Calculated properties

compound	case	functional	remark	result
amorphous Ga-Zn oxide (Ga:Zn = 1:5)	O atom (bonded to 4 Zn at 1.91 to 2.02 Å) (the lower in coupling of 2 such), defect-free, quenched sample 2	r²SCAN with semicore states	such values missed their lab check; a learned potential made the glass	¹⁷O quadrupole coupling C_Q (eQV_zz/h) -1.88 MHz
amorphous In-Ga-Zn oxide (In:Ga:Zn = 4:2:3)	O atom (bonded to 1 In and 2 Ga at 1.85 to 2.08 Å), defect-free, quenched sample 1	r2SCAN	such values missed their lab check; a learned potential made the glass	¹⁷O quadrupole coupling C_Q (eQV_zz/h) 5.62 MHz; electric field gradient asymmetry parameter 0.06
amorphous mixed oxide of indium, gallium and zinc in the atomic proportions 3:1:2	O atom (bonded to 3 In at 2.01 to 2.21 Å), melt-quench model no. 5, without defects	LAK on r²SCAN geometries	such values missed their lab check; a learned potential made the glass	¹⁷O quadrupole coupling C_Q (eQV_zz/h) 3.92 MHz
amorphous phase of InGaZnO4 (270 K/ps quench)	O atom (bonded to 2 In and 1 Zn at 1.91 to 2.10 Å), melt-quench model no. 3, without defects	HSE06 on r²SCAN geometries	such values missed their lab check; a learned potential made the glass	¹⁷O quadrupole coupling C_Q (eQV_zz/h) 5.57 MHz
amorphous mixed oxide of indium, gallium and zinc in the atomic proportions 2:3:1	O atom (bonded to 3 In and 1 Zn; 3.57 Å from the defect) at interstitial H (charge +1; as a hydroxyl; nearest metals Ga at 2.6 Å, In at 2.6 Å, Ga at 2.7 Å, In at 2.8 Å and In at 3.0 Å)	LAK on r²SCAN geometries	such values missed their lab check; a learned potential made the glass	¹⁷O quadrupole coupling C_Q (eQV_zz/h) -2.11 MHz
amorphous In-Ga-Zn oxide (In:Ga:Zn = 1:1:4)	O atom (bonded to 3 Zn; 3.13 Å from the defect) at an O vacancy holding one H (charge -1; as H on metal; the missing O was bonded to 1 In, 1 Ga and 2 Zn; nearest metals Zn at 1.6 Å, In at 1.6 Å, Zn at 2.1 Å, Zn at 2.4 Å and Ga at 2.9 Å)	r2SCAN	such values missed their lab check; a learned potential made the glass; it may ionize in a larger cell; metals trap two of the electrons, and in HSE06 such forms are almost never as stable as charge +1	¹⁷O quadrupole coupling C_Q (eQV_zz/h) 3.25 MHz; electric field gradient asymmetry parameter 0.69
amorphous mixed oxide of indium, gallium and zinc in the atomic proportions 3:1:1	O atom (bonded to 2 In and 1 Zn; 3.85 Å from the defect) at an O vacancy (charge +2; the missing O was bonded to 2 In and 2 Zn; nearest metals In at 2.0 Å, Zn at 2.3 Å, Zn at 2.3 Å, In at 3.0 Å and Zn at 3.4 Å)	HSE06 on r²SCAN geometries	such values missed their lab check; a learned potential made the glass; includes a lasting rearrangement of the glass	¹⁷O quadrupole coupling C_Q (eQV_zz/h) 2.69 MHz
amorphous mixed oxide of indium, gallium and zinc in the atomic proportions 3:2:1	O atom (bonded to 4 In; 3.25 Å from the defect) at an O vacancy holding one H (charge +1; as H on metal; the missing O was bonded to 2 In, 1 Ga and 1 Zn; nearest metals Ga at 1.9 Å, Zn at 2.5 Å, In at 2.7 Å, In at 3.1 Å and In at 3.6 Å)	HSE06 on r²SCAN geometries	such values missed their lab check; a learned potential made the glass	¹⁷O quadrupole coupling C_Q (eQV_zz/h) 2.47 MHz
amorphous mixed oxide of indium, gallium and zinc in the atomic proportions 5:1:6	O atom (bonded to 1 In, 1 Ga and 2 Zn; 3.50 Å from the defect) at an O vacancy (charge +2; the missing O was bonded to 2 In and 2 Zn; nearest metals In at 2.2 Å, Zn at 2.2 Å, Zn at 2.2 Å, In at 2.3 Å and Zn at 3.6 Å)	HSE06 on r²SCAN geometries	such values missed their lab check; a learned potential made the glass; includes a lasting rearrangement of the glass	¹⁷O quadrupole coupling C_Q (eQV_zz/h) -1.58 MHz
amorphous InGaO_x (In/Ga = 3/1)	O atom (bonded to 1 In and 2 Ga; 2.73 Å from the defect) at an O vacancy holding one H (charge -1; as H on metal; the missing O was bonded to 2 In and 2 Ga; nearest metals Ga at 2.0 Å, In at 2.2 Å, In at 2.4 Å, Ga at 2.5 Å and Ga at 3.3 Å)	LAK on r²SCAN geometries	such values missed their lab check; a learned potential made the glass; it may ionize in a larger cell; metals trap two of the electrons, and in HSE06 such forms are almost never as stable as charge +1; includes a lasting rearrangement of the glass	¹⁷O quadrupole coupling C_Q (eQV_zz/h) 3.66 MHz
amorphous mixed oxide of indium, gallium and zinc in the atomic proportions 2:1:2	O atom (bonded to 2 In, 1 Ga and 1 Zn; 2.36 Å from the defect) at interstitial H (charge -1; as a hydroxyl; nearest metals Zn at 2.5 Å, In at 2.6 Å, Ga at 2.6 Å, Zn at 2.6 Å and Zn at 2.7 Å)	LAK on r²SCAN geometries	such values missed their lab check; a learned potential made the glass; it may ionize in a larger cell; metals trap two of the electrons, and in HSE06 such forms are almost never as stable as charge +1	¹⁷O quadrupole coupling C_Q (eQV_zz/h) 2.62 MHz
amorphous mixed oxide of indium, gallium and zinc in the atomic proportions 2:1:3	O atom (bonded to 3 In and 1 Zn; 3.16 Å from the defect) at an O vacancy (charge +2; the missing O was bonded to 1 In and 2 Zn; nearest metals Zn at 2.2 Å, Zn at 2.3 Å, In at 2.4 Å, Zn at 3.1 Å and In at 3.1 Å)	r2SCAN	such values missed their lab check; a learned potential made the glass	¹⁷O quadrupole coupling C_Q (eQV_zz/h) 4.69 MHz; electric field gradient asymmetry parameter 0.49
amorphous mixed oxide of indium, gallium and zinc in the atomic proportions 4:1:1	O atom (bonded to 2 In and 2 Zn at 1.97 to 2.14 Å), melt-quench model no. 3, without defects	HSE06 on r²SCAN geometries	such values missed their lab check; a learned potential made the glass	¹⁷O quadrupole coupling C_Q (eQV_zz/h) -1.39 MHz
amorphous In2O3	O atom (bonded to 4 In; to 3 In without the defect; 2.99 Å from the defect) at interstitial H (charge -1; as a hydroxyl; nearest metals In at 2.6 Å, In at 2.7 Å, In at 2.7 Å, In at 3.2 Å and In at 3.2 Å)	LAK on r²SCAN geometries	such values missed their lab check; a learned potential made the glass; it may ionize in a larger cell; metals trap two of the electrons, and in HSE06 such forms are almost never as stable as charge +1; includes a lasting rearrangement of the glass	¹⁷O quadrupole coupling C_Q (eQV_zz/h) -2.12 MHz
amorphous mixed oxide of indium, gallium and zinc in the atomic proportions 1:3:6	O atom (bonded to 1 In, 1 Ga and 1 Zn; 2.71 Å from the defect) at an O vacancy (charge 0; the missing O was bonded to 1 In, 1 Ga and 1 Zn; nearest metals Ga at 1.7 Å, In at 1.8 Å, Zn at 2.5 Å, Zn at 3.3 Å and Zn at 3.5 Å)	r2SCAN	such values missed their lab check; a learned potential made the glass	¹⁷O quadrupole coupling C_Q (eQV_zz/h) 3.86 MHz; electric field gradient asymmetry parameter 0.75
amorphous In-Ga-Zn oxide (In:Ga:Zn = 1:2:1)	O atom (bonded to 1 In, 1 Ga and 1 Zn; 3.36 Å from the defect) at interstitial H (charge +1; as a hydroxyl; nearest metals In at 2.5 Å, Ga at 2.5 Å, In at 2.6 Å, Ga at 3.0 Å and Ga at 3.0 Å)	r2SCAN	such values missed their lab check; a learned potential made the glass; includes a lasting rearrangement of the glass	¹⁷O quadrupole coupling C_Q (eQV_zz/h) 5.77 MHz; electric field gradient asymmetry parameter 0.56